PBEsol+D3(BJ) gives Li2BaSe2 (space group P-3m1) a lowest zone-centre optic mode frequency (negative when imaginary) of 99.39 cm-1.

PBEsol predicts that TiNb2N (space group P4/nmm) has a lowest zone-centre optic mode frequency (negative when imaginary) of 82.59 cm-1.

r²SCAN predicts that molybdenum diphosphide (space group Cmc21) (-1% strain applied along the [100] axis) has a lowest zone-centre optic mode frequency (negative when imaginary) of 218.2 cm-1.

LDA gives Al4 As2 Bi1 N1 (space group I-4) a lowest zone-centre optic mode frequency (negative when imaginary) of 86.57 cm-1.

CHGNet 0.3.0 (machine-learned potential) gives Ru3 Zr5 (space group P4/mmm) (uniaxially strained by -2.25% along [110], zero transverse strain) a lowest zone-centre optic mode frequency (negative when imaginary) of 33.12 cm-1.

PET-OMAD-S (machine-learned potential) predicts that ordered Sc0.25Ga0.25Al0.5N (space group Cmmm) has a lowest zone-centre optic mode frequency (negative when imaginary) of 189.3 cm-1.

GFN1-xTB (tight binding) predicts that ordered Sn0.5Ge1.5C3 (space group I-4m2) has a lowest zone-centre optic mode frequency (negative when imaginary) of 96.62 cm-1.

PBEsol gives Au1 Cl3 Cs1 K3 (space group Pm-3m) (+1.5% biaxial strain parallel to (111)) a lowest zone-centre optic mode frequency (negative when imaginary) of 22.51 cm-1, an ε∞ (isotropic average) of 2.722, a long-wavelength index of refraction (isotropic average) of 1.650 and an optical anisotropy Δn (ne − no) of -0.003.

PET-OMAD-S (machine-learned potential) gives CaAg2SiS3Se (space group P1) a lowest zone-centre optic mode frequency (negative when imaginary) of 49.65 cm-1.

PET-MAD-S 1.6 (machine-learned potential) gives ordered Mg0.2Hg0.8Te (space group R3m) a lowest zone-centre optic mode frequency (negative when imaginary) of 12.80 cm-1, an average lattice thermal conductivity at 300 K of 1.150 W/mK, a lattice thermal conductivity κ⊥ (normal to c) at 300 K of 1.268 W/mK and an orientation-averaged phonon thermal conductivity at 300 K for isotopically pure material of 1.157 W/mK.

PBEsol gives C1 Ge1 Si3 Sn5 (space group Cm) (at a pressure of 1.5 GPa) a lowest zone-centre optic mode frequency (negative when imaginary) of 47.68 cm-1.

PBEsol gives SrCaPt3Zn (space group R3m) (+1.5% uniaxial strain along [1-100]) a lowest zone-centre optic mode frequency (negative when imaginary) of 75.80 cm-1.

rVV10 predicts that ordered AlSI0.5Br0.5 (space group Cm) has a lowest zone-centre optic mode frequency (negative when imaginary) of 35.90 cm-1.

r2SCAN+D4 predicts that CaH2CdO2Cl2 (space group P3m1) has a lowest zone-centre optic mode frequency (negative when imaginary) of 53.89 cm-1, an ε∞ (isotropic average) of 3.090, a long-wavelength index of refraction (isotropic average) of 1.758 and an optical anisotropy Δn (ne − no) of -0.041.

PBEsol predicts that Br2 Cl1 I3 Rb2 Zr1 (space group Cm) (+2% strain applied along the [001] axis) has a lowest zone-centre optic mode frequency (negative when imaginary) of 17.99 cm-1, an ε∞ (isotropic average) of 3.922 and a long-wavelength index of refraction (isotropic average) of 1.980.

rigid-ion Morse (force field) gives Zr3GeO8 (space group P-43m) a lowest zone-centre optic mode frequency (negative when imaginary) of -60.49 cm-1.